| Crystal | Case | Theory | Remark | Result |
|---|---|---|---|---|
| O interstitial near the SiO2/4H-SiC(1-100) interface | depth 0.0 Å on the 4H-SiC side of interface 2, 1-C/1-Si bonded at q = +1, 2-fold Si bonded at q = -2 | TASK | one site in one model; one charge is only metastable; the same calculation in HSE06 missed its lab check | defect level (+1/0) above E_V of 4H-SiC -0.24 eV |
| C interstitial near the Al2O3/4H-SiC(0001) interface | 1.1 Å from the Si-face 4H-SiC (0001) interface (interface 1) into the amorphous Al2O3, (1 Al + 2 O) bonded at q = +2, (3 Al + 1 O) bonded at q = -2 | HISS | one site in one model; includes a wider rearrangement of the stack; the same calculation in HSE06 missed its lab check | defect level (+2/+1) above E_V of 4H-SiC 1.72 eV; defect level (+1/0) above E_V of 4H-SiC 1.74 eV |